According to HSE06 hybrid DFT, interstitial H in amorphous In-Hf-Zn oxide (In:Hf:Zn = 3:1:2) (mean over 3 sites with 1 In + 2 Zn around the hydroxyl's O, Fermi level at the conduction band minimum, against ½H2) (remark: a learned potential made the glass; not checked against measurements) has a formation energy in charge state +1 of -0.45 eV.

At the RPBE//r2SCAN+rVV10 level, the etch step CHF3(g) → CHF2 (on 1 Ge) + F (on 1 Si) (CHF3 breaking its C-F bond) on bare Si0.5Ge0.5(100), with buckled dimers (p(2×2)) (1.22 nm² cell) (remark: not checked against measurements; one random arrangement of the alloy) shows an activation energy from the adsorbed state of 0.87 eV, a transition-state energy relative to the separated reactants of 1.02 eV, an activation energy of the reverse reaction of 2.54 eV and an overall energy barrier (largest rise from any state to a later one) of 1.02 eV.

At the binary-encounter-Bethe (BEB) theory on G0W0 levels//ωB97X-D3(BJ) level, gaseous FeOCl (name: chlorooxoiron) (remark: not checked against measurements; a ground state's spin is unsure) shows a Maxwellian electron-impact ionization rate coefficient at Te = 2 eV of 1.3e-16 m³/s, a Maxwellian electron-impact ionization rate coefficient at Te = 3 eV of 1.3e-15 m³/s, a Maxwellian electron-impact ionization rate coefficient at Te = 5 eV of 9.5e-15 m³/s and a Maxwellian electron-impact ionization rate coefficient at Te = 10 eV of 5.2e-14 m³/s.

According to r2SCAN ΔSCF on r2SCAN+rVV10 geometries, a Ti atom (in C6H18N3Ti; bonded to 3 N, and to Ge of the surface) of the adsorbed product of the step Ti(NMe2)4 → Ti(NMe2)3* + NMe2* on bare Ge(100) in the p(2×2) buckled-dimer reconstruction (adsorbate coverage of 0.78 per nm²) (remark: not checked against measurements; the product may have lower forms; less sure for a transition metal in a compound) has an initial-state part of the Ti 2p3/2 shift (relative to Ti bonded to 4 N in gaseous Ti(NMe2)4) of 2.14 eV.

At the ωB97M-V/C-PCM//B3LYP-D4 with no outer waters level, the aqueous-phase conversion of [Ce(H₂O)₈]³⁺ to [Ce(C₃H₆NO₃)(H₂O)₆]²⁺ by uptake of C₃H₆NO₃⁻ and loss of 2 H₂O (ligand, in any protonation state: L-serinate) (remark: the same calculation in ωB97M-V/SMD missed its lab check) shows a log stability constant (log₁₀ K) at 25 °C of 20.6.

At the PBEsol ΔSCF on r2SCAN+rVV10 geometries level, a C atom (bonded to 3 H and N; one of 10 alike) of intact adsorbed Ta(NMe2)5 on bare GaAs(110) (coverage 0.74 per nm²) (remark: not checked against measurements) shows a shift of the C 1s binding energy relative to C bonded to 3 H and N in gaseous Ta(NMe2)5 of -0.32 eV.

At the r2SCAN molecular dynamics level, the O primary knock-on atom (PKA) in indium gallium zinc oxide (InGaZnO₄) (layered, Ga/Zn-ordered structure, axes b < a < c, bonded to 2 Ga and 2 Zn, 182-atom cell at 0 K, kicked about 3° off the line of one of its bonds, towards that neighbour, 3° from pointing at a bonded neighbour, 82° from the c axis, on a line that passes 0.1 Å from the Ga atom 1.9 Å ahead, one trajectory after a recoil of 35.7 eV) (remark: may be off, as a trajectory didn't conserve energy well) shows a PKA displacement at t = 27.52 fs of 1.74 Å, a PKA displacement at t = 41.48 fs of 2.97 Å, a PKA displacement at t = 63.49 fs of 3.76 Å, a PKA displacement at t = 95.24 fs of 4.38 Å, a PKA displacement at t = 140.24 fs of 5.01 Å and a PKA displacement at t = 207.74 fs of 4.92 Å.

At the harmonic transition-state theory on optB88-vdW//rev-vdW-DF2 level, CH₃OH* → CH₃O* + H* on Si-terminated ZrSi₂(021) (c < a < b) (remark: the same calculation in rev-vdW-DF2 missed its lab check on barriers) shows a log₁₀ of the forward rate constant kf (s⁻¹) at 200 °C of 10.9, a log₁₀ of the forward rate constant kf (s⁻¹) at 300 °C of 11.3, a log₁₀ of the forward rate constant kf (s⁻¹) at 400 °C of 11.5, a log10(k_rev/s⁻¹) at 300 °C, per site at unit coverages of -2.4 and a log10 of the probability of reaction per surface impingement from the gas at 300 °C of 0.0.

At the r2SCAN meta-GGA level, an O atom (bonded to 1 Ga and 3 Zn; 2.85 Å from the defect) at interstitial H (charge -1; as H on metal; nearest metals Zn at 1.6 Å, Ga at 2.6 Å, Zn at 2.7 Å, Zn at 3.0 Å and Ga at 3.0 Å) in a-Ga-Zn-O (cation ratio Ga:Zn = 1:5) (remark: such values missed their lab check; a learned potential made the glass; usually not the lowest form at this charge; includes a lasting rearrangement of the glass) shows an oxygen-17 quadrupolar coupling C_Q of 2.93 MHz and an electric-field-gradient (EFG) asymmetry η of 0.42.

At the rev-vdW-DF2 with HSE06 band edges level, H replacing Se in Ge4 S1 Se3 (P-1) (ordered alloy, 2i site 3-fold coordinated by Ge, average bond length 2.57 Å, elemental reservoirs) (remark: not checked against measurements) shows a defect formation energy at mid-gap of 2.08 eV and a defect charge state q (EF at midgap) of -1 e.

According to HISS, interstitial O near the interface of SiO2 on the polar faces of GaN (6.2 Å into the amorphous SiO2 from interface 1, the Ga face, (0001), of GaN against SiO2, bonded to 1 O + 1 Si at charge +1, bonded to 1 Ga + 1 Si at charge -2) (remark: one site in one model; shallow levels aren't counted; its depth differs with its charge) has a preferred charge state in the p-type limit (Fermi level at the GaN VBM) of 1 e and a stable charge state for the Fermi level at the GaN conduction band minimum of -2 e.

At the r2SCAN+rVV10//rev-vdW-DF2 level, the reaction MoCp2Cl2(g) + 2/3 BH3(g) → Mo(s) + 2 CpH(g) + 2/3 BCl3(g) (remark: this method missed its lab check, putting depositions too far uphill) shows an electronic contribution to the reaction energy of -0.24 eV, a ΔG_rxn (200 °C, each gas at 1 bar) of -1.13 eV, a ΔG_rxn (300 °C, each gas at 1 bar) of -1.32 eV and a ΔG_rxn (400 °C, each gas at 1 bar) of -1.49 eV.

According to RPBE//rev-vdW-DF2, Sc(Me-amd)Cp2 adsorbed on Al/Sc-terminated Al3Sc(111) precovered with 15.3 Al per nm² (2.03 nm² cell, Me-amd: N,N'-dimethylacetamidinate) (remark: the same calculation in rev-vdW-DF2 missed its lab check on clean surfaces; the surface itself rearranges; the layer rearranges into a higher form than its reference, and a lower one may exist) has an adsorption energy ΔE_ads (exothermic negative) of 0.31 eV.

According to DFT-LDA, Mg-Si co-doped h-BN-like AlN (16.7% Mg, 16.7% Si of cation sites), constrained to be planar (on a wurtzite-phase (0001) template at -2% epitaxial strain, single quasirandom Al₃₂Mg₈Si₈N₄₈ supercell) (remark: not checked against measurements) has a film energy relative to the wurtzite-type film of 554.8 meV per formula unit.

According to PBEsol on r2SCAN geometries, Ta migration by the interstitial mechanism in WC (P-6m2) (remark: not checked against measurements; a lower path may be missing) has a barrier to long-range 3D migration of 4.04 eV, a dissolution energy of Ta at the rate-limiting saddle point (reference: bulk tantalum) of 15.12 eV and a direct interstitial hopping barrier (no intermediate substitutional configuration) of 3.32 eV.

At the DD-PBE0 on HSE06 geometries level, vanadium replacing Hf in m-hafnium(IV) oxide (charge -1, spin 1, about C1 symmetry, nucleus: V with 7 O at 2.02 to 2.30 Å, part of the defect and with the most spin) (remark: not checked against measurements) shows a vanadium-51 quadrupolar coupling CQ of -4.87 MHz.